Computed values

compound  case  theory  remark  N 1s core-level shift (CLS) vs. gas-phase CpZr(NMe2)3 N bonded to 2 C and Zr, mean of 3 alike atoms [eV]  initial-state part of the N 1s shift (relative to N bonded to 2 C and Zr in gaseous ZrCp(NMe2)3, a mean over 3 such atoms) [eV]  final-state (screening) part of the N 1s shift (relative to N bonded to 2 C and Zr in gaseous ZrCp(NMe2)3, a mean over 3 such atoms) [eV]
fluorinated m-HfO2(-111) slab with 18.3 F atoms per nm² of surface  N atom (bonded to 2 C and Zr; one of 2 alike) of intact adsorbed ZrCp(NMe2)3, coverage = 0.76/nm2  r²SCAN ΔSCF on r²SCAN+rVV10 geometries  not checked against measurements; the surface is metastable, as it has a lower form; partly dissociated, with a bond stretched by over 18%; a bond of the surface opens  1.53  2.28  -0.75